MgZn3S3Se [Amm2], -2% biaxial strain in the (001) plane | PBEsol (remark: without LO-TO splitting) | highest zone-center phonon frequency: 362 cm⁻¹
KIn2 [Imma, #74] | r2SCAN (remark: without LO-TO splitting) | highest zone-center phonon frequency: 131 cm⁻¹
C15 TaCo2 [Fd-3m] | PBEsol (remark: without LO-TO splitting) | highest zone-center phonon frequency: 376 cm⁻¹
Ga2AlAs3 [C222, #21] | GFN1-xTB (tight binding) (remark: without LO-TO splitting) | highest zone-center phonon frequency: 332 cm⁻¹
TiCo3B [Pm-3m, #221], lattice fixed to that of ZrCo3B | r2SCAN (remark: doubtful; without LO-TO splitting) | highest zone-center phonon frequency: 701 cm⁻¹
WSiGe [P3212] | PBEsol (remark: without LO-TO splitting) | highest zone-center phonon frequency: 359 cm⁻¹
ordered Sc0.625Al0.375N [R-3m, #166] | PET-MAD-S 1.6 (machine-learned potential) (remark: without LO-TO splitting) | highest zone-center phonon frequency: 756 cm⁻¹
Sn2Sc2Te5 [P-3m1, #164] | rVV10 (remark: without LO-TO splitting) | highest zone-center phonon frequency: 215 cm⁻¹
Li2RaGeSe4 [I-42m], +0.8% biaxial strain in the (001) plane | HSE06 (remark: without LO-TO splitting) | highest zone-center phonon frequency: 289 cm⁻¹
Ruddlesden-Popper Sr3Fe2O6, strained +3% in shear between [001] and [110] | PBEsol (remark: not the ground state; without LO-TO splitting) | highest zone-center phonon frequency: 562 cm⁻¹
Mo2Ru2CoIrSi6 [Fmm2, #42] | PBEsol (remark: without LO-TO splitting) | highest zone-center phonon frequency: 378 cm⁻¹
CaCd2Zn2Te5 [R3m, #160], +1.5% strain along the [0001] axis, no transverse cell relaxation | r2SCAN (remark: without LO-TO splitting) | highest zone-center phonon frequency: 226 cm⁻¹
TiNiGe [P-6m2, #187] | SevenNet-0 (machine-learned potential) (remark: without LO-TO splitting) | highest zone-center phonon frequency: 241 cm⁻¹
Hg2Mg2Se3Te [P-4m2] | HSE06 (remark: without LO-TO splitting) | highest zone-center phonon frequency: 294 cm⁻¹
CsK2ScP2O8 [P-3m1, #164], +2.4% strain along the [11-20] axis, no transverse cell relaxation | r2SCAN (remark: without LO-TO splitting) | highest zone-center phonon frequency: 1152 cm⁻¹
InGa3AsBi3 [Amm2, #38], lattice fixed to that of InAl3AsBi3 | MACE-MPA-0 (machine-learned potential) (remark: without LO-TO splitting) | highest zone-center phonon frequency: 201 cm⁻¹